Co5Mo (space group P-62m), (10-10) facet, 15.1 Å slab | DFT-LDA | density of states within about 0.2 eV of the Fermi energy 1.431 states/eV per atom | spin polarisation near the Fermi level -33.36 % | maximum spin magnetic moment on a single atom 1.428 μB
AlCuPtMn, (110) surface slab, around 11 angstroms thick, outermost aluminum swapped out for indium | r2SCAN meta-GGA | density of states within about 0.2 eV of the Fermi energy 0.416 states/eV per atom | spin polarisation near the Fermi level -15.49 % | maximum spin magnetic moment on a single atom 4.191 μB
Ga2Ta4N (space group Pbam), (100) facet, 10.8 Å slab | DFT (PBEsol) | density of states within about 0.2 eV of the Fermi energy 0.640 states/eV per atom
Al2Cu4Y (space group I4/mmm), (101) facet, 4.0 Å slab | r2SCAN+SOC | density of states within about 0.2 eV of the Fermi energy 0.490 states/eV per atom
In3Pt2Sr (space group Cmcm), (110) facet, 13.5 Å slab | r2SCAN meta-GGA | density of states within about 0.2 eV of the Fermi energy 0.471 states/eV per atom
Mg2La3Ag (space group P4/mmm), (101) surface, 11.0 Å film | SG4 | density of states within about 0.2 eV of the Fermi energy 1.099 states/eV per atom
Zr4NS, (110) surface slab, ~8 Å thick ({100} of the parent tetragonal lattice), outermost S replaced by Te | r2SCAN meta-GGA | density of states within about 0.2 eV of the Fermi energy 0.719 states/eV per atom
MoWGe4 (space group P4/mmm) | HSEsol | density of states within about 0.2 eV of the Fermi energy 0.101 states/eV per atom
Ag2H2F5 (space group Immm) | r2SCAN meta-GGA | density of states within about 0.2 eV of the Fermi energy 0.542 states/eV per atom
AlPtY2 (space group P4/mmm), (110) facet, 7.5 Å slab | r2SCAN meta-GGA | density of states within about 0.2 eV of the Fermi energy 0.757 states/eV per atom
Ir3Mn (space group Pm-3m), (111) facet, 8.7 Å slab | DFT-LDA | density of states within about 0.2 eV of the Fermi energy 1.218 states/eV per atom | spin polarisation near the Fermi level 11.73 % | maximum spin magnetic moment on a single atom 3.113 μB
Cu4Hf3Si2 (space group P-62m), (10-10) facet, 5.4 Å slab | DFT (PBEsol) | density of states within about 0.2 eV of the Fermi energy 0.762 states/eV per atom